## PdSe, slab model of the (11-20) surface, ca. 11 Å thick, outermost selenium exchanged for tellurium
r2SCAN meta-GGA results
density of electronic states g(E) within roughly 0.2 eV on either side of the Fermi level: 0.419 states/eV per atom

## Zr4AuSnC2 (P-6m2, No. 187), point defect Va_{Sn}^0, pure-element reservoirs, 32-atom supercell
DFT (PBEsol) results
E_f: 2.92 eV

## Mg3Y2Cu (P63/mmc, No. 194), (10-10) surface plane, slab thickness = 5.1 Å
r2SCAN meta-GGA results
average nearest-neighbor distance ⟨dNN⟩: 3.008 Å
slab thickness between the outermost nuclei: 3.612 Å
shortest nearest-neighbor distance: 2.859 Å

## MnIr3 (I4/mmm, No. 139), point defect B_{i}^0, in the iridium-rich limit, using a cell of 32 atoms
DFT (PBEsol) results
E_f: 0.77 eV

## La6Ru2Zn (C2/m, No. 12), point defect Ga_{Zn}, 1 out of 4
r2SCAN meta-GGA results
substitution energy E_sub: -0.62 eV

## coesite (SiO2)
WC results
computed widest band gap in the vicinity of the Fermi level: 5.725 eV
computed HOMO-LUMO gap: 5.725 eV
experiment: SiO2 (phase not stated): band gap 9.0 eV (indirect)

## MnNi3 (I4/mmm, No. 139), (100) surface plane, slab thickness = 7.0 Å
HSE06 hybrid DFT results
magnetization M: 1.61 μB per atom

## ScZrBi (I4/mmm), Hf substituting for Zr, 1 in 10
DFT (PBEsol) results
density of electronic states g(E) within roughly 0.4 eV on either side of the Fermi level: 0.923 states/eV per atom

## Cu2CdSiSe3Te (Cm, No. 8), (010) surface plane, slab thickness = 4.1 Å
DFT (PBEsol) results
electron affinity: 4.06 eV

## Ti6CuTe2 (P-62m)
DFT (PBEsol) results
E_form: -0.41 eV atom⁻¹

## KIn2ClBr2 (I4/mmm, No. 139), point defect Va_{Br}^0, 30 atoms/cell
r2SCAN+rVV10 results
computed widest band gap in the vicinity of the Fermi level: 1.677 eV
computed HOMO-LUMO gap: 0.000 eV

## MgPtCuIn (F-43m, No. 216), (110) surface plane, slab thickness = 11.2 Å
r2SCAN meta-GGA results
γ_surf: 1.02 J/m²

## CoNi5S8 (F-43m), Se substituting for S (next to 4 Ni), 12.5% Se
r2SCAN+rVV10 results
density of electronic states g(E) within roughly 0.4 eV on either side of the Fermi level: 0.541 states/eV per atom

## Hf3Se2 (I4/mmm, No. 139)
r2SCAN+rVV10 results
density of electronic states g(E) within roughly 0.2 eV on either side of the Fermi level: 0.293 states/eV per atom

## Bi5SbTe4S5 (Cm, No. 8)
rev-vdW-DF2 results
mixing enthalpy with respect to Cm Bi5SbTe9 and Cm Bi5SbS9: 23.63 meV atom⁻¹

## FrCuO (Cmcm), (100) surface, 9.1 Å film
HISS+SOC results
IP: 3.44 eV

## ordered Ta0.75Nb0.25Ni3 (Immm, No. 71)
DFT (PBEsol) results
atomic volume: 11.9 A^3/atom

## Ba2SrNBi (P2/m), Ge substituting for Bi, 1 in 6
PBE0 results
total spin magnetic moment of the cell: 1 μB
maximum atom-resolved spin moment: 0.457 μB

## SrPd4Ag (F-43m, No. 216), point defect Va_{Pd}^0, pure-element reservoirs, 24-atom supercell
PET-MAD-S 1.6 (machine-learned potential) results
E_f: 1.39 eV

## Pb2RuBiO6 (P21/c), (001) surface, 16.6 Å film
HSE06 hybrid DFT results
remark: not the ground state
computed bandgap: 1.45 eV

## Zr2BiAs (P63/mmc), Cd substituting for Bi, 1 in 8
BEEF-vdW results
remark: doubtful: it includes the strain energy of another functional's geometry
substitution energy E_sub: 1.46 eV

## Nb, point defect Mn_{Nb}, 1 out of 54
DFT (PBEsol) results
remark: doubtful
substitution energy E_sub: 0.02 eV

## monoclinic InVO4 (C2/m, No. 12), point defect Zr_{V} (site 1 of 2), 1 out of 4
HSE06 hybrid DFT results
substitution energy E_sub: 0.47 eV

## Na5AuBr4 (C2/m, No. 12)
SCAN results
remark: doubtful: it includes the strain energy of another functional's geometry
E_form: -1.54 eV atom⁻¹